First-principles data

a-InGaZnO4 (cooling rate 270 K/ps), In atom (bonded to 5 O at 2.08 to 2.26 Å), defect-free, melt-quenched sample 4 by DFT (r2SCAN) (remark: such values missed their lab check, which had only other elements; a learned potential made the glass) → quadrupole coupling C_Q of ¹¹⁵In -186 MHz, field-gradient asymmetry η 0.59